Simulation summary

With AM05, we obtain for Zr2Cu4Se5S (space group Cm) (remark: doubtful: it includes the strain energy of another functional's geometry) a Cu2ZrS3–Cu2ZrSe3 mixing energy (C2/m endmembers as reference) of 11.08 meV per atom.